(010) triclinic CeHf7O16 surface in P1
functional: r2SCAN+rVV10
remark: may be polar
surface formation energy: 1.71 J m-2